Computed values

DFT (r2SCAN) run on SrIn (Pm-3m) finished: calculated density = 5.03 g cm⁻³, energy relative to competing phases = 24 meV atom⁻¹, cohesive energy = 2.64 eV atom⁻¹, N(EF) = 0.51 per eV per atom
r²SCAN+rVV10 with HSE06 band edges run on Fm-3m MgS(100) on Pnma Ca2Sn(001) finished: VBO (MgS − Ca2Sn) = -3.26 eV, CBO (MgS − Ca2Sn) = 0.197 eV
r²SCAN+rVV10 run on double-layer LiPH2O2 finished: ideal work of separation = 0.158 J/m², shear stiffness = 25.9 GPa/nm, vdW gap between facing atomic planes = 0.871 Å
r²SCAN+rVV10 with HSE06 band edges run on perovskite KMgH3 (110)/monoclinic Ga2O3 (100) finished: VBO (KMgH3 − Ga2O3) = 1.39 eV, CBO (KMgH3 − Ga2O3) = 0.843 eV
DFT (r2SCAN) run on orthorhombic GeNZr3 (Cmcm, no. 63) finished: energy released on reaction with solid magnesium = 0.00 eV per Mg atom, relative mass increase Δm/m0 for the first Mg uptake step = 0.0 %
DFT (r2SCAN) run on Ni3Sn-type InTi3 finished: modulus of rigidity (G) = 49 GPa, Young's modulus E = 130 GPa
r²SCAN+rVV10 run on Im-3m Li(110) on I41/amd Mo2N(101) finished: work of separation W_sep = 2.67 J/m², shortest distance across the interface = 1.90 Å, CPD = -0.688 eV
r²SCAN+rVV10 run on Fm-3m HfN(100) on Pm-3m Ti3AlC(100) finished: work of separation W_sep = 3.18 J/m², shortest distance across the interface = 2.09 Å, CPD = -2.20 eV
r²SCAN+rVV10 with HSE06 band edges run on cubic Ag2O (100)/trigonal BaMg2Bi2 (10-11) finished: VBO (Ag2O − BaMg2Bi2) = -1.31 eV, CBO (Ag2O − BaMg2Bi2) = -0.850 eV
r²SCAN+rVV10 run on LaOBr/HfSe2 bilayer finished: binding energy per unit area = 11.3 meV/Å², vertical distance between the layers = 3.48 Å, interface dipole Δ = -0.0770 eV
r²SCAN+rVV10 run on rhombohedral Bi2Te3 (0001) deposited on cubic Si (111), lattice match 3 finished: shortest distance across the interface = 2.62 Å
r²SCAN+rVV10 run on cubic ZrO2 (110) deposited on rhombohedral RbDyO2 (10-14), lattice match 2 finished: work of separation W_sep = 1.66 J/m², shortest distance across the interface = 2.10 Å, interface dipole Δ = 2.38 eV
r²SCAN+rVV10 run on δ-Ni2Si (001) deposited on orthorhombic BaAg2 (011) finished: work of separation W_sep = 2.06 J/m², shortest distance across the interface = 2.55 Å, CPD = 2.36 eV
r²SCAN+rVV10 with HSE06 band edges run on β-KBiS2 (10-14)/SiC (110) (F-43m) finished: VBO (KBiS2 − SiC) = -0.811 eV, CBO (KBiS2 − SiC) = -1.34 eV
DFT (r2SCAN) run on monoclinic HfN5Y4 (C2/m, no. 12), (31-2)-oriented surface finished: work function = 1.79 eV
HSE06 + SOC run on InP/AlAs interface, coherently strained to (110)-oriented In0.125Ga0.875As finished: CBO (AlAs − InP) = 0.279 eV, VBO (InP − AlAs) = 0.283 eV, computed Eg(InP) = 1.41 eV, computed Eg(AlAs) = 1.97 eV
r²SCAN+rVV10 with HSE06 band edges run on Pnnm OsP2(101) on Amm2 BaTiO3(100) finished: VBO (OsP2 − BaTiO3) = 2.45 eV, CBO (OsP2 − BaTiO3) = 0.307 eV
r²SCAN+rVV10 with HSE06 band edges run on orthorhombic RuSb2 (010)/tetragonal Bi2O2Se (101) finished: VBO (RuSb2 − Bi2O2Se) = 0.902 eV, CBO (RuSb2 − Bi2O2Se) = 0.476 eV
r²SCAN+rVV10 run on NaTl-type LiGa (111) deposited on cubic TaN (100), lattice match 2 finished: work of separation W_sep = 1.49 J/m², shortest distance across the interface = 1.88 Å, CPD = -0.0349 eV
r²SCAN+rVV10 with HSE06 band edges run on ε-ZnO2H2 (001)/tetragonal SnO2 (100) finished: VBO (ZnO2H2 − SnO2) = 0.0473 eV, CBO (ZnO2H2 − SnO2) = 2.12 eV
r²SCAN+rVV10 run on NaCl-type GeTh finished: adhesion energy per unit area on MgO(001) at the r²SCAN+rVV10 level = 0.90 J/m², interfacial energy with MgO(001) (r2SCAN+rVV10) = 1.48 J/m², wetting ratio Wad/2γ with MgO(001) (r²SCAN+rVV10) = 0.40
r²SCAN+rVV10 with HSE06 band edges run on R-3m RbLaSe2(10-14) on Pm-3m BaSnO3(100) finished: VBO (RbLaSe2 − BaSnO3) = 1.68 eV, CBO (RbLaSe2 − BaSnO3) = 1.96 eV
r²SCAN+rVV10 with HSE06 band edges run on P63/mmc MgMoN2(0001) on Fm-3m RbBr(100) finished: VBO (MgMoN2 − RbBr) = 5.63 eV, CBO (MgMoN2 − RbBr) = 1.55 eV
r²SCAN+rVV10 run on hexagonal Nb3Te4 (10-10) deposited on tetragonal CuBSe2 (101) (remark: this method failed a lab check: work of separation) finished: work of separation W_sep = 0.976 J/m²